Ta3Nb3PdPt (space group R3, no. 146) / MACE-MPA-0 (machine-learned potential) / enthalpy of mixing ΔH_mix from the R32 end members Ta3Nb3Pt2 and Ta3Nb3Pd2: -1.040 meV/atom